Simulation summary

Within learned potential, on a structure that it relaxed and DFT didn't, the monoclinic Be₂Si₅O₁₂ (0 0 1) surface in C2 is found to have a NH₃ adsorption energy from a machine learning potential (structure relaxed with that potential, not DFT) of -0.66 eV.